- Ag₂CuSr₂ in C2/m: r2SCAN meta-GGA width of hyperbolic range 0.00 eV, mean interband ε2 from 800 to 2500 nm 32
- CuPt₂Ca₂ in Immm: r2SCAN meta-GGA resistivity times mean free path along worst axis 25.8 ×10⁻¹⁶ Ω m²
- V₂Co₂MgO₈ in Pm: r2SCAN+U shifted to the HSE06 gap refractive index at 589 nm (along b) 2.15, refractive index at 589 nm (at 54° from c) 2.16, refractive index at 589 nm (at 31° from a) 2.23
- Zn₃Rh₄Ti in I4/mmm: r2SCAN meta-GGA resistivity times mean free path along worst axis 13.9 ×10⁻¹⁶ Ω m²